DFT results

Q: What does rev-vdW-DF2 give for Al(Me-amd) adsorbed on Ir(111) (Me-amd: N,N'-dimethylacetamidinate)?
A: The shortest Al–Ir bond length between adsorbate and surface is 2.46 Å, the intramolecular Al–N bond length of the adsorbed species is 1.92 Å, the r_max(C–N), adsorbate-internal bonds is 1.45 Å, the intramolecular Al–C bond length of the adsorbed species is 2.34 Å and the C–C bond length in the adsorbate is 1.49 Å.

Q: What does rev-vdW-DF2 give for Al/Ir-terminated IrAl(110) with adsorbed AlH₂ (remark: a bond is so stretched that an adsorbate may be little more than its pieces)?
A: The shortest Al–Ir bond length between adsorbate and surface is 2.40 Å, the shortest bond from adsorbate Al to surface Al is 2.94 Å, the shortest H–Ir bond length between adsorbate and surface is 1.64 Å and the intramolecular Al–H bond length of the adsorbed species is 1.58 Å.